Compound, Space group, Case, Functional, Remark, Result
ZrO2, P42/nmc, -0.8% biaxial strain in the (001) plane, MACE-MPA-0 (machine-learned potential), -, "E_strain 2.367 meV per atom; average in-plane normal stress (+ tensile, − compressive) -4.069 GPa"
Ba6SiGeO10, I-42m, +1% biaxial strain in the (110) plane, GGA-PBEsol, -, "E_strain 1.304 meV per atom; average in-plane normal stress (+ tensile, − compressive) 1.352 GPa"
Al2 Ga2 O8 Si1, "C2/m, No. 12", uniaxially strained by +1.6% along [100], GGA-PBEsol, -, "E_strain 1.127 meV per atom; σ (uniaxial, tension positive) 2.545 GPa"
B1 Co1 Ni1, "Ima2, No. 46", "-1.5% equibiaxial strain in (001), other strain components zero", GGA-PBE, doubtful, E_strain 7.073 meV per atom
S2 W1, -, "two-dimensional crystal, in-plane strain: +2.4%, biaxial", PET-OMat-S (machine-learned potential), -, E_strain 17.03 meV per atom; average in-plane stress (tensile positive) 3.733 N/m
Sn3Si5, C2/c, -2.4% uniaxial strain along [100], PET-OMat-S (machine-learned potential), -, "E_strain 5.044 meV per atom; σ (uniaxial, tension positive) -2.659 GPa"
Mg1 W1, "Cmmm, No. 65", +0.75% isotropic strain within the (001) plane, PET-OMAD-S (machine-learned potential), -, "E_strain 2.309 meV per atom; average in-plane normal stress (+ tensile, − compressive) 2.978 GPa"
Mg3 O4 Zn1, "R-3m, No. 166", uniaxially strained by -0.5% along [11-20], rigid-ion Morse (force field), -, "E_strain 0.195 meV per atom; σ (uniaxial, tension positive) -1.329 GPa"
Mg1 S1 Se1 Zn1, "P3m1, No. 156", +2% isotropic strain within the (0001) plane, GGA-PBE, -, "E_strain 5.324 meV per atom; average in-plane normal stress (+ tensile, − compressive) 1.855 GPa"
As4 Ge2 Sr3, "P21/c, No. 14", -1% isotropic strain within the (001) plane, PET-MAD-S 1.6 (machine-learned potential), -, "E_strain 1.408 meV per atom; average in-plane normal stress (+ tensile, − compressive) -0.813 GPa"
Ga1 In3 Sb4, "R3m, No. 160", uniaxially strained by +2.25% along [0001], GGA-PBE, -, "E_strain 3.388 meV per atom; σ (uniaxial, tension positive) 1.419 GPa"
Ge1 O4 Sn1, "P21/c, No. 14", -0.75% isotropic strain within the (100) plane, GGA-PBE, -, "E_strain 1.384 meV per atom; average in-plane normal stress (+ tensile, − compressive) -2.325 GPa"